{"formula": "Al(C2H5)3I adsorbed on Al/Cu-terminated η2-CuAl(001) (axes b < c < a)", "xc": "rev-vdW-DF2", "shortest C-Al distance (adsorbate C, surface Al) [Å]": 2.08, "shortest I-Al distance (adsorbate I, surface Al) [Å]": 2.83, "longest Al–C bond in the adsorbed species [Å]": 2.26, "longest intra-adsorbate C-C bond length [Å]": 1.54, "d(Al–I) in the adsorbate [Å]": 2.73}
{"formula": "CH3 adsorbed on Al-terminated γ-TiAl(110) precovered with 4.4 Al(CH3) per nm²", "case": "1.37 nm² cell", "xc": "rev-vdW-DF2", "shortest C-Al distance (adsorbate C, surface Al) [Å]": 2.04, "d(C–H) in the adsorbate [Å]": 1.10}
{"formula": "adsorbed CH3C(C)CH2 on the Al-terminated ZrAl3(110) slab in the D0₂₃ structure", "xc": "rev-vdW-DF2", "shortest C-Al distance (adsorbate C, surface Al) [Å]": 1.97, "shortest C-Zr distance (adsorbate C, surface Zr) [Å]": 2.46, "longest intra-adsorbate C-C bond length [Å]": 1.52, "longest C–H bond in the adsorbed species [Å]": 1.11}
{"formula": "CH3C(CH2)CH2 adsorbed on Al-terminated NiAl(100)", "xc": "rev-vdW-DF2", "shortest C-Al distance (adsorbate C, surface Al) [Å]": 2.02, "longest intra-adsorbate C-C bond length [Å]": 1.55}
{"formula": "CH3 on iodine-covered, Al-terminated θ-CuAl2(001) (I coverage 6.8 nm⁻²)", "case": "1.46 nm² cell", "xc": "rev-vdW-DF2", "remark": "the surface itself rearranges", "shortest C-Al distance (adsorbate C, surface Al) [Å]": 2.00, "longest C–H bond in the adsorbed species [Å]": 1.10}
{"formula": "CH2NCH2(ads) on Ni2Al3(10-11) with Al termination", "xc": "rev-vdW-DF2", "shortest C-Al distance (adsorbate C, surface Al) [Å]": 2.12, "shortest N-Al distance (adsorbate N, surface Al) [Å]": 1.93, "d(C–H) in the adsorbate [Å]": 1.10, "d(C–N) in the adsorbate [Å]": 1.42}
{"formula": "CH3 adsorbed on Al-terminated RuAl(100) precovered with 11.2 CO per nm²", "case": "1.07 nm² cell", "xc": "rev-vdW-DF2", "remark": "the layer rearranges into a higher form than its reference, and a lower one may exist", "shortest C-Al distance (adsorbate C, surface Al) [Å]": 2.01, "longest C–H bond in the adsorbed species [Å]": 1.10}